Computed values

pristine W(110), reaction Hf(NMe2)4 → C8H23HfN4* + H* (by C-H scission; Hf(NMe2)4 = tetrakis(dimethylamido)hafnium) at a full inhibitor layer of trimethoxy(phenyl)silane (bound by SiPh(OMe)3 → SiC9H13O3* + ½ H2; 1.3 per nm²), less one molecule per cell,, 1.48 nm² cell | rev-vdW-DF2//r2SCAN+rVV10 (remark: not checked against measurements) | transition-state energy relative to the separated reactants -2.00 eV | activation barrier relative to the adsorbed state 0.36 eV | change in transition-state energy on inhibition, inhibited minus uninhibited, most favourable site on each surface 1.04 eV | final-state energy with products adsorbed, relative to reactants at infinite separation -3.37 eV